elemental silicon (Si), substitutional nitrogen neighboring substitutional selenium (NSi–SeSi), net spin moment: 0 μB for charge +1, 1 μB for charge 0 / hybrid DFT (HSE06) (remark: depends on the cell's size; such values missed their lab check) / PL band width W(0 K) for hole capture by the 0 state: 0.05 eV